| compound | functional | remark | result |
|---|---|---|---|
| Hf5Ge3(0001)/CaF2(111) interface | r²SCAN+rVV10 | this method failed a lab check: work of separation | work of separation 0.93 J/m^2 |
| P-3m1 Ba3MgNb2O9(0001) on P63/mmc MoSe2(0001) | r²SCAN+rVV10 | - | work of separation 0.47 J/m^2; minimum atom–atom distance between film and substrate 3.01 angstrom; dipole-induced potential shift at the interface -0.38 eV |
| YZn(100)/Sr3Sn2O7(100) interface | r²SCAN+rVV10 | this method failed a lab check: work of separation | work of separation 1.42 J/m^2 |
| Ba2PCl(10-14)/InAs(110) interface | r²SCAN+rVV10 | - | work of separation 0.65 J/m^2; minimum atom–atom distance between film and substrate 2.61 angstrom; dipole-induced potential shift at the interface -2.00 eV |
| CoSn(10-10)/1T'-MoTe2(001) interface | r²SCAN+rVV10 | - | work of separation 0.95 J/m^2; minimum atom–atom distance between film and substrate 2.50 angstrom; contact potential -0.39 eV |
| Sb(0001) on C49-type TiSi2(001) | r²SCAN+rVV10 | - | work of separation 0.85 J/m^2; metal–substrate work of adhesion Wa (not exceeding 2σ_metal) 0.60 J/m^2; Young contact angle θY 0 degrees; interfacial spacing d 2.32 angstrom |
| P4/mmm TiAlN2(001) [rock salt (100)] on C2/c Y2SiO5(10-1) | r²SCAN+rVV10 | this method failed a lab check: work of separation | work of separation 1.52 J/m^2 |
| Fm-3m Yb(110) on Ibam Ti6Ge5(010) | r²SCAN+rVV10 | - | work of separation 2.06 J/m^2; minimum atom–atom distance between film and substrate 2.85 angstrom; contact potential -1.18 eV |